Calculated properties

r²SCAN+rVV10 predicts that hexagonal CsNi<sub>3</sub>In<sub>5</sub> in P6/mmm has a ΔH<sub>f</sub> of -0.2 eV per atom.
r²SCAN gives hexagonal Be<sub>3</sub>TaN<sub>3</sub> in P6<sub>3</sub>/mmc a ΔH<sub>f</sub> of -1.1 eV per atom.
r²SCAN+rVV10 predicts that tetragonal Mg<sub>19</sub>GeSe<sub>6</sub>S<sub>14</sub> in I4/m has a ΔH<sub>f</sub> of -1.5 eV per atom.
r²SCAN predicts that Co8Ni13B6Sb2 in Fm-3m has a ΔH<sub>f</sub> of -0.2 eV per atom.
r²SCAN+rVV10 predicts that monoclinic ZrSi<sub>3</sub>S<sub>8</sub> in P2<sub>1</sub>/c has a ΔH<sub>f</sub> of -1.0 eV per atom.
r²SCAN+U+rVV10 predicts that monoclinic Cu(HSO<sub>4</sub>)<sub>2</sub> in P2<sub>1</sub>/c has a ΔH<sub>f</sub> of -1.3 eV per atom.
r²SCAN+rVV10 gives triclinic ReSb<sub>5</sub>O<sub>12</sub>(SO<sub>4</sub>)<sub>4</sub> in P1 a ΔH<sub>f</sub> of -1.4 eV per atom.
r²SCAN predicts that orthorhombic TlAuSe<sub>2</sub> in Cmcm has a ΔH<sub>f</sub> of -0.2 eV per atom.
r²SCAN+rVV10 gives monoclinic CsHf<sub>8</sub>Nb<sub>8</sub>Si<sub>16</sub>Sb<sub>9</sub>Te<sub>7</sub> in Cm a ΔH<sub>f</sub> of -0.6 eV per atom.
r²SCAN predicts that trigonal NaTa<sub>7</sub>Sn<sub>2</sub>C<sub>6</sub> in P-3m1 has a ΔH<sub>f</sub> of -0.6 eV per atom.
r²SCAN+U+rVV10 gives tetragonal TiWO<sub>5</sub> in P4/n a ΔH<sub>f</sub> of -2.6 eV per atom.
r²SCAN predicts that trigonal Hf<sub>4</sub>Zr<sub>2</sub>Sn<sub>3</sub>N<sub>4</sub> in P3m1 has a ΔH<sub>f</sub> of -1.3 eV per atom.
r²SCANh gives orthorhombic Ag<sub>4</sub>O<sub>2</sub>N<sub>2</sub>S in Pna2<sub>1</sub> a ΔH<sub>f</sub> of 0.0 eV per atom.
r²SCAN gives tetragonal CdAl<sub>2</sub>GeAs<sub>4</sub> in P-42m a ΔH<sub>f</sub> of -0.3 eV per atom.
r²SCAN predicts that rhombohedral Ti<sub>26</sub>Ta<sub>3</sub>Nb<sub>3</sub>N<sub>32</sub> in R3m has a ΔH<sub>f</sub> of -1.8 eV per atom.
r²SCAN+D4 gives GeW8Se7S8 in P3m1 a ΔH<sub>f</sub> of -0.6 eV per atom.